First-principles data

When a Ga atom (neighbours O at 1.81, 1.88, 1.90 and 1.90 Å; nearest metal Ga at 3.08 Å; 2.2 Å from the defect) at interstitial H (charge 0; as H on metal; nearest metals Zn at 1.7 Å, Ga at 2.2 Å, Ga at 2.7 Å, In at 2.9 Å and Zn at 3.2 Å) in amorphous InGaZnO<sub>4</sub> quenched at 3 K/ps is calculated with HSE06 on r2SCAN geometries (remark: a learned potential made the glass; this form is never the stable one in HSE06), the s-orbital spin population in the atom's PAW sphere is -0.004 electrons, the atomic p spin population (PAW sphere) is -0.005 electrons and the d spin density integrated over the atom's PAW sphere is 0.003 electrons.